Crystal & Theory & Remark & Allen-Feldman thermal conductivity at 300 K [W/(m K)] & Thermal diffusivity at 300 K [mm²/s] \\
\hline
amorphous Si70N13O9H8 at 2.172 g/cm³ & r2SCAN+rVV10 & a learned potential made the glass; this method failed its lab check; its conductivities tend to be low & 0.611 & 0.369 \\